## Hf3SnO8 (space group P-43m), neutral O interstitial, 24-atom cell, from the pure elements
GGA-PBE results
remark: doubtful
defect formation enthalpy ΔHf: 1.81 eV

## NbW₃S₅Se₃ (space group Cm), neutral S antisite on the Se site (next to 3 W), pure-element reservoirs, 24-atom supercell
PBE+D3(BJ) results
defect formation enthalpy ΔHf: -0.54 eV

## SnSiGe₂ (space group R3m)
PBE+D3(BJ) results
remark: doubtful
density of electronic states g(E) within roughly 0.2 eV on either side of the Fermi level: 0.047 states/eV per atom

## SrCo₂As₂(101) slab (space group I4/mmm), 7.5-Å-thick slab
GGA-PBE results
net spin moment: 0.00 μ_B/atom

## BaSrF2I2 (space group P21/m), (010) surface, 9.1 Å film
GGA-PBE results
ionization energy: 5.94 eV

## YCoGa₅ (space group P4/mmm)
GGA-PBEsol results
density of electronic states g(E) within roughly 0.4 eV on either side of the Fermi level: 0.358 states/eV per atom

## Sb₃In₂GaSe₆Te₃, 2D sheet
GGA-PBEsol results
remark: doubtful: the cell and its end members may not have kept one structure
mixing energy relative to isostructural SbGaSe₂Te and SbInSe₂Te sheets: -1.290 meV/atom

## cubic perovskite STO
AM05+U results
bulk modulus B: 177 GPa
experiment: bulk modulus 173.3 GPa (cubic perovskite)